DFT results

* bare Cu(111), surface Cu atom (bonded to 9 Cu, and to O of the adsorbate; 0.1 Å above the adsorbate-free surface's top heavy atom) beside intact adsorbed EtOH, coverage 1.14 per nm²: RPBE ΔSCF on r2SCAN+rVV10 geometries EB(Cu 2p3/2) (EF = 0, calibrated to one experimental line) 932.43 eV, ΔEB(Cu 2p3/2) relative to the substrate line -0.38 eV